Computed values

## tetragonal P42/nmc ZrO₂ with C occupying 3.12% of anion sites and compensating V_O on 3.12% of O sites, fully relaxed Zr₃₂C₂O₆₀ supercell
r2SCAN+rVV10 results
density: 6.043 g/cm3
ω_eff of the polar phonons: 235 cm-1

## solid Ti(C9H19O4Si2)2(OSiMe3)2 (C9H19O4Si2 has SMILES C[Si](C)(C)OC(=O)C=C([O-])O[Si](C)(C)C), molecular crystal, space group C2/c, Z = 2 in the primitive cell, hypothetical structure based on the Zr analogue
rev-vdW-DF2 results
density: 1.110 g/cm3
length of the unique-axis lattice vector: 11.712 angstrom

## TiSi2 (Fddd), randomly placed Ta atoms on Ti sites, 11.9 per 100 lattice sites, or 36% of the Ti sites
GGA-PBEsol results
density: 6.00 g/cm3
volume dilatation referred to a perfect lattice of as many sites (uncertain by no less than 0.5 percentage points): 1.5 %

## monoclinic P21/c phase of Hf₀.₅Zr₀.₅O₂ with 3.12 cat.% Ca, a compensating O-vacancy site fraction of 1.56% and an uncompensated one of 1.56%, relaxed lattice parameters and positions (zero stress), one Zr₁₆Hf₁₅CaO₆₂ SQS, no configurational averaging
r2SCAN+rVV10 results
density: 7.713 g/cm3
ω_eff of the polar phonons: 347 cm-1

## Sr-doped polar orthorhombic Hf₀.₂₅Zr₀.₇₅O₂ (Pca2₁) with Sr on 6.25% of cation sites and charge-compensating vacancies on 3.12% of O sites, relaxed lattice parameters and positions (zero stress), one Zr₂₃Hf₇Sr₂O₆₂ SQS, no configurational averaging
r2SCAN+rVV10 results
density: 6.845 g/cm3
ω_eff of the polar phonons: 295 cm-1

## Rh (Fm-3m), randomly placed Sb atoms on Rh sites, 2.9 per 100 lattice sites
GGA-PBEsol results
density: 12.6 g/cm3
volume dilatation referred to a perfect lattice of as many sites (uncertain by no less than 0.5 percentage points): 1.3 %

## P42/nmc-phase Hf₀.₅Zr₀.₅O₂ whose cation sites are 12.5% Ta and whose anion sites are 6.25% N, relaxed lattice parameters and positions (zero stress), one Hf₁₄Zr₁₄Ta₄O₆₀N₄ SQS, no configurational averaging
r2SCAN+rVV10 results
remark: the tetragonal cell is distorted, and is tetragonal only on average; the atoms moved further after the cell was relaxed, which leaves some stress
density: 8.573 g/cm3
ω_eff of the polar phonons: 211 cm-1

## solid Hf(C17H29)(C7H7) (C17H29 has SMILES CC(C)(C)c1cc(C(C)(C)C)[c-](C(C)(C)C)c1, C7H7 has SMILES C1=CC=C[CH-]C=C1), molecular crystal, space group P21/c, Z = 4 in the primitive cell, hypothetical structure based on the Zr analogue
rev-vdW-DF2 results
density: 1.619 g/cm3
length of the unique-axis lattice vector: 20.873 angstrom